Calculated properties

Formula	Space group	System	Functional	Remark	Result
Ni2Ag2In5Bi	No. 156	-	HISS	-	average DOS within approximately ±0.2 eV of the Fermi level 0.363 states/eV per atom
Pd12In3Sn	No. 123	Ga substituting for In (site 1 of 2), 1 in 6	r2SCAN	-	average DOS within approximately ±0.4 eV of the Fermi level 0.668 states/eV per atom
Zr2PdGa	P4/mmm	(110) surface, 8.5 Å film	PBEsol	-	average DOS within approximately ±0.2 eV of the Fermi level 1.061 states/eV per atom
In5Al3P3As5	No. 6	Sb substituting for As (site 5 of 5), 1 in 10	r2SCAN	-	substitutional energy 0.73 eV
Cs2TaBr4I2	No. 139	-	vdW-DF2	-	cell volume per atom 40.1 A^3/atom
MnPt3Cu	Cmcm	(001) surface, 7.7 Å film	r2SCAN	not the ground state	work function φ 4.95 eV
Cu4In4SeS7	No. 44	-	B3LYP	-	theoretical Eg 1.43 eV
Mn2CoIn	No. 216	-	r2SCAN+rVV10	doubtful	average DOS within approximately ±0.4 eV of the Fermi level 0.438 states/eV per atom; electron spin polarization in an energy window around EF 20.61 %; largest local magnetic moment (spin contribution) 3.842 μ_B
Au7InSn2Sb2	Fmmm	Ag substituting for Au (6-fold site), 1 in 14	PBEsol	-	average DOS within approximately ±0.4 eV of the Fermi level 0.441 states/eV per atom
LaIrAuAl5(100) surface	No. 44	10.3 Å film	mTASK	-	theoretical Eg 0.00 eV
CoPd2Ni9	No. 123	-	r2SCAN+rVV10	-	average DOS within approximately ±0.4 eV of the Fermi level 1.109 states/eV per atom; electron spin polarization in an energy window around EF -74.30 %; largest local magnetic moment (spin contribution) 2.115 μ_B
Al5P2Sb3	No. 119	neutral Al-on-Sb antisite (site 2 of 2), 50-atom cell	TPSSh	-	theoretical largest Eg near the Fermi energy 0.665 eV; theoretical E_gap (HOMO-LUMO) 0.665 eV; total spin moment ms of the cell 2 μ_B; largest local magnetic moment (spin contribution) 0.194 μ_B